formula	method	remark	result
YPt₃(111)/SrCl₂(111) interface	r2SCAN+rVV10 with HSE06 band edges	this method failed a lab check: a barrier's change between two metals on one substrate	n-type barrier height 2.41 eV; p-type barrier height 4.23 eV
Ir(111)/LaPO₄(010)	r2SCAN+rVV10 with HSE06 band edges	-	n-type barrier height 4.34 eV
VNi₂ contact to BeTe(001)	r2SCAN with HSE06 band edges	this method failed its lab check	n-type barrier height 2.29 eV; p-type barrier height 0.12 eV
FeNi(100)/ZnTe(110) interface	r2SCAN+rVV10 with HSE06 band edges	this method failed a lab check: a barrier's change between two metals on one substrate	n-type barrier height 1.01 eV; p-type barrier height 1.02 eV
ScSi contact to Si(110), with interfacial P	r2SCAN with HSE06 band edges	this method failed its lab check	n-type barrier height 0.40 eV; p-type barrier height 0.72 eV
TiAlN₂(001) [rock salt (100)]/MoSe₂(0001) interface	r2SCAN+rVV10 with HSE06 band edges	this method failed a lab check: a barrier's change between two metals on one substrate	n-type barrier height 0.38 eV; p-type barrier height 1.02 eV
monoclinic MoO₂(010)/InSb(100) interface	r2SCAN+rVV10 with HSE06 band edges	this method failed a lab check: a barrier's change between two metals on one substrate	n-type barrier height 0.21 eV; p-type barrier height -0.12 eV
P63/mmc Ti2AlN(0001) on P41212 TeO2(110)	r2SCAN+rVV10 with HSE06 band edges	this method failed a lab check: a barrier's change between two metals on one substrate	n-type barrier height 1.80 eV; p-type barrier height 2.33 eV
Fm-3m ErSb(100) on I-42d SiO2(001)	r2SCAN+rVV10 with HSE06 band edges	this method failed a lab check: a barrier's change between two metals on one substrate; 4f levels left out	n-type barrier height 3.00 eV; p-type barrier height 4.83 eV
VP₄ contact to ZnSe(001)	r2SCAN with HSE06 band edges	this method failed its lab check	n-type barrier height 1.54 eV; p-type barrier height 0.75 eV
monolayer PtS2 on IrTe2	r2SCAN+rVV10 with HSE06 band edges	this method failed a lab check: a barrier's change between two contacts, against spectra	n-type barrier height 0.868 eV; p-type barrier height 1.783 eV
PdGe contact to Ge(100)	r2SCAN with HSE06 band edges	-	n-type barrier height 0.70 eV; p-type barrier height -0.05 eV
Fe₃O₄(100)/monoclinic Al₂O₃(100) interface	r2SCAN+rVV10 with HSE06 band edges	this method failed a lab check: a barrier's change between two metals on one substrate	n-type barrier height 2.35 eV; p-type barrier height 4.29 eV
P4/mmm FeNi(001) on I41/a CaWO4(001)	r2SCAN+rVV10 with HSE06 band edges	this method failed a lab check: a barrier's change between two metals on one substrate	n-type barrier height 1.06 eV; p-type barrier height 4.52 eV
Ti₃Pt contact to AlGaN₂(10-10)	r2SCAN with HSE06 band edges	this method failed its lab check	n-type barrier height 1.15 eV; p-type barrier height 3.04 eV
Au(111)/Cu₂ZnSiS₄(110) interface	r2SCAN+rVV10 with HSE06 band edges	this method failed a lab check: a barrier's change between two metals on one substrate	n-type barrier height 1.79 eV; p-type barrier height 0.91 eV
ZrRh₃ contact to SiGe(110)	r2SCAN with HSE06 band edges	this method failed its lab check	n-type barrier height 0.81 eV; p-type barrier height 0.23 eV
NbAl₃ contact to AlGaAs₂(110)	r2SCAN with HSE06 band edges	this method failed its lab check	n-type barrier height 0.87 eV; p-type barrier height 0.86 eV
Sc2Pt on InGaP2(001)	r2SCAN with HSE06 band edges	this method failed its lab check	n-type barrier height 0.45 eV; p-type barrier height 1.29 eV
Nb₆C₅ contact to O-terminated diamond(110)	r2SCAN with HSE06 band edges	this method failed its lab check	n-type barrier height 3.60 eV; p-type barrier height 1.70 eV
P4/mmm BaNb4O6(001) on F-43m GaSb(110)	r2SCAN+rVV10 with HSE06 band edges	this method failed a lab check: a barrier's change between two metals on one substrate	n-type barrier height 0.03 eV; p-type barrier height 0.59 eV
ZrNi contact to AlGaN₂(10-10)	r2SCAN with HSE06 band edges	this method failed its lab check	n-type barrier height 1.48 eV; p-type barrier height 2.71 eV
PdCoO₂(01-12)/CdBr₂(0001) [4H polytype] interface	r2SCAN+rVV10 with HSE06 band edges	this method failed a lab check: a barrier's change between two metals on one substrate	n-type barrier height 0.70 eV; p-type barrier height 3.19 eV
SiTe₂(10-10)/tetragonal PbTiO₃(100) interface	r2SCAN+rVV10 with HSE06 band edges	this method failed a lab check: a barrier's change between two metals on one substrate	n-type barrier height 1.96 eV; p-type barrier height 0.90 eV
Zr2Cu on N-terminated diamond(001)	r2SCAN with HSE06 band edges	this method failed its lab check	n-type barrier height 3.91 eV; p-type barrier height 1.38 eV
Pnma HfSi(001) on P63mc CdSe(11-20)	r2SCAN+rVV10 with HSE06 band edges	this method failed a lab check: a barrier's change between two metals on one substrate	n-type barrier height -0.19 eV; p-type barrier height 1.65 eV
Rh contact to InGaP₂(110)	r2SCAN with HSE06 band edges	this method failed a lab check: a barrier's change between two contacts on one III–V crystal; this method failed a lab check: a barrier's change between two nitrides or other such compounds on Si or Ge	n-type barrier height 1.04 eV; p-type barrier height 0.70 eV
NbSi2 on AlN(10-10)	r2SCAN with HSE06 band edges	this method failed its lab check	n-type barrier height 2.10 eV; p-type barrier height 3.51 eV
Rh₂Sn contact to Ga₂AsSb(001)	r2SCAN with HSE06 band edges	this method failed its lab check	n-type barrier height 0.19 eV; p-type barrier height 0.22 eV
MoB contact to 3C-SiC(110)	r2SCAN with HSE06 band edges	this method failed its lab check	n-type barrier height 0.67 eV; p-type barrier height 1.56 eV
Ti₃AlC₂ contact to AlGaN₂(10-10)	r2SCAN with HSE06 band edges	this method failed its lab check	n-type barrier height 1.74 eV; p-type barrier height 2.44 eV
Ta₄AlC₃(0001)/BaS₃(100) interface	r2SCAN+rVV10 with HSE06 band edges	this method failed a lab check: a barrier's change between two metals on one substrate	n-type barrier height 2.08 eV; p-type barrier height 0.37 eV